Computed values

- Sn3TiSe8 (P2/m, #10), under uniaxial strain of +2.4% in the [100] direction: HSE06+D3(BJ) volume 23.9 Å³ per atom
- ordered RuGe0.25Si0.75 (R3, #146): PBEsol volume 13.2 Å³ per atom
- InGaAsBi (P3m1, #156): PBEsol volume 29.8 Å³ per atom
- Ga5CuY (P4/mmm, #123): HSE06 volume 18.2 Å³ per atom
- CdIn2F4 (I4/mmm, #139), +2.4% (001) biaxial strain: rVV10 volume 18.0 Å³ per atom
- Zn4HfCd (P6/mmm, #191): LDA volume 15.7 Å³ per atom
- ordered RbCl0.2I0.8 (Immm, #71): r2SCAN volume 47.7 Å³ per atom
- RuTi5 (P4/mmm, #123): PBEsol volume 15.8 Å³ per atom